Simulation summary

compound; symmetry; case; functional; remark; result
amino-functionalized (001) facet of monoclinic-phase HfO₂, carrying 3.8 NH₂ bridges and 3.8 OH bridges per nm²; -; "surface N atom (bonded to 2 H and 2 Hf; level with the surface's top heavy atom; one of 4 alike)"; HSE06 ΔSCF on r2SCAN+rVV10 geometries; "its lab check passed, but had no case like this; the surface is metastable, as it has a lower form"; core-level N 1s binding energy (from the vacuum level, calibrated to one measured line) 402.23 eV
a-SiO₂ with a low mass density; -; one Ne atom, lowest-energy interstitial site of one cell, centre 3.08 Å from the nearest pristine host atom, shortest contact with the host Ne···O 3.08 Å; r2SCAN+rVV10; "not checked against measurements; the glass is a bond-switching model"; "solution energy (from the free gas, negative if bound) -0.13 eV; zero-point correction to the solution energy 0.01 eV"
zinc-blende SiGe; -; interstitial H atom complexed with an interstitial O atom, an ordered alloy, charge 0, spin 1/2, about Cs symmetry, nucleus: Si with 4 Ge at 2.40 Å, 6.0 Å from the atom with the most spin, mean of 2 alike; PBEsol on HSE06 geometries; "this charge is never the stable one; the isotropic part lacks core polarization"; "isotropic ²⁹Si hyperfine coupling a -13.7 MHz; axial ²⁹Si hyperfine coupling b (A∥ = a + 2b) -2.06 MHz"
InGaZnO4; P2/m; N on O's site next to Zn on Ga's site, Ga and Zn ordered in rows, charge +1, spin 1/2, on the O site with 2 Ga and 2 Zn at a mean 1.99 Å, about Cs symmetry, nucleus: Zn with 4 O at 1.98 to 2.20 Å and 1 N at 2.20 Å, 2.2 Å from the atom with the most spin, mean of 2 alike; PBEsol on HSE06 geometries; "this charge is never the stable one; the isotropic part lacks core polarization"; "isotropic ⁶⁷Zn hyperfine coupling a 14.5 MHz; axial ⁶⁷Zn hyperfine coupling b (A∥ = a + 2b) 4.41 MHz"
gas-phase reaction between SnCl₄ and SiF₂ yielding the insertion product Sn(SiClF₂)Cl₃; -; -; transition-state theory with Eckart tunneling on CCSD(T)//ωB97X-D3(BJ); "the same calculation in ωB97M-V missed its lab check on rates; may be far slower at low pressure; its basis overbinds saddles with such heavy atoms, so the barrier is probably too low"; "log10 of the rate constant in cm³ molecule⁻¹ s⁻¹ (100 °C, high-pressure limit) -16.6; log10 of the rate constant in cm³ molecule⁻¹ s⁻¹ (200 °C, high-pressure limit) -16.1; log10 of the rate constant in cm³ molecule⁻¹ s⁻¹ (300 °C, high-pressure limit) -15.7; log10 of the rate constant in cm³ molecule⁻¹ s⁻¹ (400 °C, high-pressure limit) -15.5"
bare Mo(110) slab; -; "reaction Hf(NMe2)4 → C8H23HfN4* + H* (by C-H scission; Hf(NMe2)4 = tetrakis(dimethylamido)hafnium) at a full inhibitor layer of acetylacetone (enol) (bound by Hacac → C5H7O2* + ½ H2; 3.3 per nm²), lateral cell area: 1.54 nm²"; rev-vdW-DF2//r2SCAN+rVV10; not checked against measurements; "transition-state energy (relative to the separated reactants) 1.73 eV; activation barrier (from the adsorbed state) 2.37 eV; shift of the transition-state energy by the inhibitor (inhibited less uninhibited surface, each at its best site) 4.55 eV"
NiAl (nickel monoaluminide); Pm3̄m; under uniaxial compression along [111], all other stress components relaxed; r²SCAN; past the first instability in r2SCAN; "volume change (at 12% compressive strain) -7.6 %; volume change (at 14% compressive strain) -9.0 %; volume change (at 16% compressive strain) -10.4 %; volume change (at 18% compressive strain) -11.6 %; volume change (at 20% compressive strain) -12.9 %; volume change (at 22% compressive strain) -14.2 %"
adlayer of NH on the Si termination of TaSi₂(101̄2); -; simulation cell of 1.53 nm² in the surface plane; r2SCAN+rVV10//rev-vdW-DF2; "not checked against measurements; the surface itself rearranges; at best metastable in rev-vdW-DF2"; mean formation energy per adsorbate (16.4 per nm², against NH3(g) and H2(g)) -0.49 eV
W (tungsten); Im3̄m; Ru_W at the 1/2⟨111⟩ edge dislocation, 1/2⟨111⟩(110) slip system, dislocation line along ⟨112⟩, one defect every 7.7 Å along the dislocation; GGA-PBEsol; -; "distance from Ru to its nearest atom (in the bulk) 2.74 Å; Löwdin charge of Ru (in the bulk) 0.19 e"
diamond cubic Si; Fd-3m; Te on Si's site next to interstitial N, charge +1, Cs symmetry, local vibrational mode: the highest of 3; r²SCAN; -; isotope shift of the harmonic wavenumber (¹⁵N in place of ¹⁴N at the defect's N) -28.4 cm-1
CCC* dissociation into C2* and C* on Ru(0001); -; -; RPBE//rev-vdW-DF2; only an estimate, as no saddle converged; activation barrier from the adsorbed reactant 1.37 eV
gas-phase reaction Mo(OiPr)4 → Mo(OiPr)3 + OiPr; -; -; a collision-limit estimate on r2SCAN-D4//PBE0-D3(BJ); "not checked against measurements; a ground state's spin is unsure"; "log10 of an upper bound on the high-pressure rate constant in s⁻¹ (200 °C) -15.5; log10 of an upper bound on the high-pressure rate constant in s⁻¹ (300 °C) -9.2; log10 of an upper bound on the high-pressure rate constant in s⁻¹ (400 °C) -4.8"
the third intermediate in the aqueous cleavage of the Si-O bond of Si(NHSiH3)2(OH)-OSiH3 (a cluster model of silicon oxynitride) by HF with H3O⁺; -; "3 further explicit waters, etchant at 1 mol/L, its parts already together, associative path; at this point: adduct"; ωB97M-V/SMD//B3LYP-D4; -; "Si-O Wiberg bond order (bond to the leaving group) 0.60; intrinsic atomic orbital charge on the central Si 1.83 e; intrinsic atomic orbital charge on the leaving O -1.03 e; Si-F Wiberg bond order (new bond) 0.51"
3R-molybdenum disulphide; -; interstitial Ni atom; r2SCAN+rVV10 with HSE06 band edges; "a lower state may be missing; less sure for a partly filled d or f shell"; "transition level above valence band (+1/0) 0.17 eV; transition level below conduction band (+1/0) 1.25 eV"
bare RuAl (110) substrate; -; "surface Ru atom (bonded to H, 6 Al and 4 Ru, and to C and Zn of the adsorbate; 0.2 Å above the adsorbate-free surface's top heavy atom; one of 2 alike) beside intact adsorbed ZnEt2, surface concentration Γ = 1.00 nm⁻²"; r2SCAN+rVV10; at best metastable, as a reacted form is lower; bond length Ru-Zn (to the adsorbate) 2.65 Å
SiH₃Cl on hydroxylated α-Al₂O₃(0001) with 15.3 bridging OH per nm²; -; not dissociated, surface concentration 0.73E14 cm-2; r2SCAN+rVV10; -; "net Bader charge on the adsorbate -0.02 e; vacuum level shift on adsorption 0.71 eV"